First-principles data

- Ge4S5 [C2/m]: r2SCAN+rVV10 volume per atom 19.6 Å³/atom
- SrPbDyTaO6 [P21/c], temperature: 300: DFT (r2SCAN) lattice thermal conductivity along the most conductive direction at 300 K (BTE, r2SCAN) 1.47 W/m-K, κ$_L$ (avg., isotopically pure, 300 K, r2SCAN-BTE) 1.40 W/m-K, four-phonon scattering rate of heat-carrying phonons normalized to their total rate at 300 K (Boltzmann equation, r2SCAN functional) 11.4 %, mean free path above which phonons carry half of the heat at 300 K (Boltzmann transport, r²SCAN) 14.7 nm, r2SCAN-BTE κ$_l$ ∥ a at 300 K 1.37 W/m-K, κ$_{lat}$,b (300 K, BTE, r2SCAN) 1.40 W/m-K
- monoclinic CaSiTeO$_6$ [P2$_1$/c], (10$\bar{1}$)-oriented surface: DFT (r2SCAN) surface energy 0.54 J/m^2
- hexagonal BaNi$_9$P$_5$ [P6$_3$/mmc], (10$\bar{1}$1)-oriented surface, spin-restricted: DFT (r2SCAN) surface energy 1.44 J/m^2
- tetragonal TiTa$_2$W$_3$Ru$_3$Sn [P4/nmm]: DFT (r2SCAN) volume per atom 15.9 Å³/atom
- NiS [P42/m]: DFT (r2SCAN) ρ$_{calc}$ 5.22 g/cm^3, formation energy with respect to competing phases 58 meV atom⁻¹, cohesion energy 4.23 eV atom⁻¹ [measured: NiS (phase not stated): cohesive energy 797 kJ/mol, or 4.13 eV per atom (heats of formation); NiS (rhombohedral, R3m): density 5.374 g/cm³ (calculated from X-ray cell)]
- Sc4ZrAu5 [C2/m], (110) surface: DFT (r2SCAN) electron work function 3.54 eV
- TiSi2O6 [C2]: DFT (r2SCAN) electronic dielectric constant 2.77, lowest optical phonon frequency at Γ 88 1/cm, highest phonon frequency at Γ with the non-analytical term correction 1180 1/cm
- monoclinic Na$_2$BaMo$_2$O$_8$ [C2/c]: DFT (r2SCAN) volume per atom 15.4 Å³/atom
- tetragonal BaInGaS$_4$ [I$\bar{4}$]: hybrid DFT (HSE06) heat of formation -1.25 eV atom⁻¹
- Cs6K4Pd3Pt2C10 [C2/m]: hybrid DFT (HSE06) calculated bandgap 2.24 eV
- monoclinic Zn$_5$In$_{18}$AlO$_5$N$_{19}$ [Pm]: r2SCAN+rVV10 heat of formation -0.50 eV atom⁻¹
- tetragonal K$_2$Ta$_2$O$_5$ [P4$_2$/mmc]: r2SCAN, for the best-conducting or the mean polarisation E$_{pl}$ of the lowest plasmon mode (best-conducting or average polarization) 2.21 eV
- Lu3Fe2Si3 [Cmcm]: DFT (r2SCAN) maximum atomic magnetic moment μ$_{max}$ 2.04 μ_B, J$_s$ 0.00 T, absolute spin polarisation at the Fermi level 0.00 %, lowest energy among non-FM spin configurations, referenced to FM -93 meV per magnetic atom
- monoclinic Tl$_2$In$_{10}$SnGe$_2$Te$_{19}$ [C2], temperature: 300: Boltzmann equation in r2SCAN+rVV10 mean phonon Γ/ω (r2SCAN+vdW, 300 K) 11.4 %
- rhombohedral Ag$_4$Sn$_3$ [R$\bar{3}$m]: DFT-PBEsol net magnetization 0.00 μ_B/atom
- monoclinic V$_{13}$O$_{16}$ [Cm]: DFT (r2SCAN) heat of formation -2.39 eV atom⁻¹
- hexagonal Ta$_2$ZnC [P6$_3$/mmc]: DFT (r2SCAN) ρ$_{calc}$ 12.82 g/cm^3, formation energy with respect to competing phases 79 meV atom⁻¹, cohesion energy 6.70 eV atom⁻¹, density of states at the Fermi energy 0.23 per eV per atom
- tetragonal Hf$_2$TiGeO$_8$ [I$\bar{4}$]: DFT (r2SCAN) largest squared coupling factor of the longitudinal thickness mode 3.1 %, maximum longitudinal piezoelectric coefficient d$_{33}$ 18.1 pC/N, maximum longitudinal piezoelectric constant e$_{33}$ 1.30 C/m2, highest e$_{31}$,f of a substrate-clamped film 2.19 C/m2, highest longitudinal piezoelectric g constant 82.5 mV m/N, largest ratio of the squared effective piezoelectric coefficient e$_{31}$,f to the absolute permittivity 23.2 GPa
- MgCo6GaGe5 [P-6m2], double counting: fixed, bands: r2scan, kelvin: 600: r2SCAN+DMFT at 600 K with a fixed double counting, paramagnetic, with an assumed rate for phonons (remark: with mostly assumed scattering) DMFT resistivity at 600 K 48 uOhm cm, DFT+DMFT thermopower S(600 K) -35 μV K⁻¹
- Dy6MgSc2HfS14 [Pm]: r2SCAN+rVV10 heat of formation -2.25 eV atom⁻¹
- triclinic Ca$_2$Cu$_3$Zn$_8$Al$_6$ [P$\bar{1}$]: DFT (r2SCAN) heat of formation -0.27 eV atom⁻¹
- monoclinic Y$_2$W$_3$O$_{12}$ (yttrium tungstate) [P2$_1$/c]: DFT (r2SCAN) volume per atom 16.8 Å³/atom
- Ca3YO4 [C2/m], (101) surface: DFT (r2SCAN) surface energy 0.68 J/m^2